First-principles data

cubic SrMnIn3 (Pm-3m), under uniaxial strain of +2% in the [001] direction, other dimensions fixed by hybrid DFT (HSE06) -> max. atomic spin moment ms 3.747 μB